Computed values

BAlNP [R3m], (11-20) facet, film 6.3 angstroms in thickness by WC -> E_vac − E_VBM 5.27 eV
HfMoO5 [Pmn21], (100) surface, 9.6 Å film by PBE0@PBE -> E_vac − E_VBM 8.56 eV
BiSbSeTe2 [C2/m], nanosheet, thickness of 2 layers by PBE+D3(BJ) -> E_vac − E_VBM 4.91 eV
CdI2-type NiO2, nanosheet, thickness of 3 layers by r2SCAN+rVV10 -> E_vac − E_VBM 8.50 eV
GaS, nanosheet by LDA -> E_vac − E_VBM 6.31 eV
R8 Ge [R-3], (11-20) facet, H-passivated thin film, t = 17.5 Å by r2SCAN -> E_vac − E_VBM 4.34 eV
ordered MgS0.5Se0.5 [R3m], (11-20) facet, film 6.1 angstroms in thickness by r2SCAN -> E_vac − E_VBM 6.22 eV
BiSbS3 [R3m], sheet, 3 layers by LDA (remark: doubtful) -> E_vac − E_VBM 5.80 eV